When the (011) facet of Hf₂Ni₇ (space group C2/m, no. 12) (spin polarization neglected) is calculated with r²SCAN, the work function is 4.3 eV.

When the (201̄) facet of Mg₈Tl (space group C2/m, no. 12) is calculated with r²SCAN, the work function is 3.8 eV.

When the (110) facet of Ti₂AlGe₃ (space group Amm2, no. 38) is calculated with r2SCAN+rVV10, the work function is 4.3 eV.

We ran r²SCAN on the (100) facet of Mn₂Co₃Al (space group Cmmm, no. 65) and found that its work function is 4.5 eV.